Computed values

compound, symmetry, method, static relative permittivity
CdZn4Te4Se, Imm2, r2SCAN and r2SCAN+rVV10, 10.3
rubidium triborate, P212121, r²SCAN, 5.2
tetragonal bismuth cobaltate, P4mm, r2SCAN+U and HSE06, 43.4
lanthanum copper oxyselenide, P4/nmm, r²SCAN, 19.7